Simulation summary

formula, symmetry, case, method, calculated band gap [eV]
rhombohedral Sn₄AgRh₂(101̄1) slab, R3̄m, 10.9-Å-thick slab, TM, 0.00